Simulation summary

Task: estimate the SevenNet-l3i5 (machine-learned potential) result for triclinic Ag₅AuIn₄Sb₄ (P-1, no. 2) (remark: doubtful: a label or description may not fit the structure that was computed).
Answer: energy of mixing from Au3In2Sb2 and Ag3In2Sb2 in the C2/m structure -3.280 meV/atom